DFT results

crystal  space group  functional  remark  result
La2Rh3Au  R-3m, rhombohedral  HISS+SOC  -  mean atomic volume 19.2 Å^3/atom
Ti3NbAl2Ru6  C2/m, monoclinic  BLYP  doubtful: it includes the strain energy of another functional's geometry  excess enthalpy over a mechanical mixture of P4/mmm TiNbRu2 and P4/mmm TiAlRu2 -65.70 meV per atom